{"compound": "Ba6Rh2AsBr3", "space_group": "C2/m", "method": "r²SCAN+rVV10", "zz component of the Rh electric-field-gradient tensor in its principal axis system [×10²¹ V/m²]": -0.34, "(Vxx − Vyy)/Vzz at the Rh site": 0.08, "zz component of the As electric-field-gradient tensor in its principal axis system [×10²¹ V/m²]": 4.07, "(Vxx − Vyy)/Vzz at the As site": 0.01, "As quadrupolar coupling constant CQ (absolute value) [MHz]": 30.6, "highest pure quadrupole resonance frequency of arsenic [MHz]": 15.3}
{"compound": "BaAg2Hg2O4", "space_group": "P4/nbm", "method": "DFT-r2SCAN", "zz component of the O electric-field-gradient tensor in its principal axis system [×10²¹ V/m²]": -11.1, "(Vxx − Vyy)/Vzz at the O site": 0.91, "O quadrupolar coupling constant CQ (absolute value) [MHz]": 6.85, "highest pure quadrupole resonance frequency of oxygen [MHz]": 1.84}
{"compound": "C20H10ClFN2O", "space_group": "P-1", "method": "r²SCAN+rVV10", "zz component of the O electric-field-gradient tensor in its principal axis system [×10²¹ V/m²]": -15.0, "(Vxx − Vyy)/Vzz at the O site": 0.06, "O quadrupolar coupling constant CQ (absolute value) [MHz]": 9.26, "highest pure quadrupole resonance frequency of oxygen [MHz]": 2.78, "zz component of the Cl electric-field-gradient tensor in its principal axis system [×10²¹ V/m²]": 35.1, "(Vxx − Vyy)/Vzz at the Cl site": 0.15}
{"compound": "MgAu8Ge2", "space_group": "C2/m", "method": "DFT-r2SCAN", "zz component of the Mg electric-field-gradient tensor in its principal axis system [×10²¹ V/m²]": -0.25, "(Vxx − Vyy)/Vzz at the Mg site": 0.66, "Mg quadrupolar coupling constant CQ (absolute value) [MHz]": 1.19, "highest pure quadrupole resonance frequency of magnesium [MHz]": 0.334, "zz component of the Ge electric-field-gradient tensor in its principal axis system [×10²¹ V/m²]": 5.33, "(Vxx − Vyy)/Vzz at the Ge site": 0.01}
{"compound": "C8H12CdN10O2", "space_group": "Cc", "method": "r²SCAN+rVV10", "zz component of the Cd electric-field-gradient tensor in its principal axis system [×10²¹ V/m²]": -9.14, "(Vxx − Vyy)/Vzz at the Cd site": 0.70}
{"compound": "Li3CrCl6", "space_group": "R-3", "method": "r²SCAN+U", "zz component of the Li electric-field-gradient tensor in its principal axis system [×10²¹ V/m²]": -0.035, "(Vxx − Vyy)/Vzz at the Li site": 0.64, "Li quadrupolar coupling constant CQ (absolute value) [MHz]": 0.034, "highest pure quadrupole resonance frequency of lithium [MHz]": 0.018}
{"compound": "Mg3TaRh4", "space_group": "R-3m", "method": "DFT-r2SCAN", "zz component of the Ta electric-field-gradient tensor in its principal axis system [×10²¹ V/m²]": -0.52, "(Vxx − Vyy)/Vzz at the Ta site": 0.00, "Ta quadrupolar coupling constant CQ (absolute value) [MHz]": 39.6, "highest pure quadrupole resonance frequency of tantalum [MHz]": 8.50}
{"compound": "CrV2O6", "space_group": "C2/m", "method": "r²SCAN+U", "zz component of the Cr electric-field-gradient tensor in its principal axis system [×10²¹ V/m²]": -4.58, "(Vxx − Vyy)/Vzz at the Cr site": 0.77, "Cr quadrupolar coupling constant CQ (absolute value) [MHz]": 16.6, "highest pure quadrupole resonance frequency of chromium [MHz]": 9.09, "zz component of the V electric-field-gradient tensor in its principal axis system [×10²¹ V/m²]": 7.22, "(Vxx − Vyy)/Vzz at the V site": 0.91}
{"compound": "Ba2PtAg", "space_group": "Amm2", "method": "DFT-r2SCAN", "zz component of the Ag electric-field-gradient tensor in its principal axis system [×10²¹ V/m²]": 8.05, "(Vxx − Vyy)/Vzz at the Ag site": 0.50}
{"compound": "Pb4Ti3TeO13", "space_group": "R3m", "method": "DFT-r2SCAN", "zz component of the Ti electric-field-gradient tensor in its principal axis system [×10²¹ V/m²]": 5.07, "(Vxx − Vyy)/Vzz at the Ti site": 0.00, "Ti quadrupolar coupling constant CQ (absolute value) [MHz]": 30.3, "highest pure quadrupole resonance frequency of titanium [MHz]": 6.48, "zz component of the Te electric-field-gradient tensor in its principal axis system [×10²¹ V/m²]": -1.34, "(Vxx − Vyy)/Vzz at the Te site": 0.00}
{"compound": "Sr2MnRhO6", "space_group": "I4/m", "method": "r²SCAN+U", "zz component of the Sr electric-field-gradient tensor in its principal axis system [×10²¹ V/m²]": -3.61, "(Vxx − Vyy)/Vzz at the Sr site": 0.00, "Sr quadrupolar coupling constant CQ (absolute value) [MHz]": 26.6, "highest pure quadrupole resonance frequency of strontium [MHz]": 4.43, "zz component of the Mn electric-field-gradient tensor in its principal axis system [×10²¹ V/m²]": 0.65, "(Vxx − Vyy)/Vzz at the Mn site": 0.00}
{"compound": "Sc2Zn16Si", "space_group": "R3m", "method": "DFT-r2SCAN", "zz component of the Si electric-field-gradient tensor in its principal axis system [×10²¹ V/m²]": -5.10, "(Vxx − Vyy)/Vzz at the Si site": 0.00}
{"compound": "HfZrTiNi2Pd2As4", "space_group": "Pm", "method": "DFT-r2SCAN", "zz component of the Hf electric-field-gradient tensor in its principal axis system [×10²¹ V/m²]": 11.8, "(Vxx − Vyy)/Vzz at the Hf site": 0.71, "Hf quadrupolar coupling constant CQ (absolute value) [MHz]": 961, "highest pure quadrupole resonance frequency of hafnium [MHz]": 195, "zz component of the Zr electric-field-gradient tensor in its principal axis system [×10²¹ V/m²]": -3.97, "(Vxx − Vyy)/Vzz at the Zr site": 0.37}
{"compound": "ScMnCoSi2", "space_group": "I-4m2", "method": "DFT-r2SCAN", "zz component of the Sc electric-field-gradient tensor in its principal axis system [×10²¹ V/m²]": -0.31, "(Vxx − Vyy)/Vzz at the Sc site": 0.00, "Sc quadrupolar coupling constant CQ (absolute value) [MHz]": 1.66, "highest pure quadrupole resonance frequency of scandium [MHz]": 0.356, "zz component of the Mn electric-field-gradient tensor in its principal axis system [×10²¹ V/m²]": 1.54, "(Vxx − Vyy)/Vzz at the Mn site": 0.00}
{"compound": "Zr4ReZn3", "space_group": "P4/mmm", "method": "DFT-r2SCAN", "zz component of the Re electric-field-gradient tensor in its principal axis system [×10²¹ V/m²]": 9.42, "(Vxx − Vyy)/Vzz at the Re site": 0.00, "Re quadrupolar coupling constant CQ (absolute value) [MHz]": 442, "highest pure quadrupole resonance frequency of rhenium [MHz]": 133}
{"compound": "LaGa2Bi", "space_group": "P4/mmm", "method": "r²SCAN+rVV10", "zz component of the La electric-field-gradient tensor in its principal axis system [×10²¹ V/m²]": -5.28, "(Vxx − Vyy)/Vzz at the La site": 0.00, "La quadrupolar coupling constant CQ (absolute value) [MHz]": 26.3, "highest pure quadrupole resonance frequency of lanthanum [MHz]": 5.63, "zz component of the Ga electric-field-gradient tensor in its principal axis system [×10²¹ V/m²]": -6.87, "(Vxx − Vyy)/Vzz at the Ga site": 0.94}